Simulation summary

* BaCaAg2Sn2 (Imm2): DFT (PBEsol) Debye temperature ΘD from the average sound velocity 216.4 K
* Ta₄Pd (I4/mmm): HSE06 hybrid DFT (remark: without LO-TO splitting) top zone-centre optical mode 188 cm-1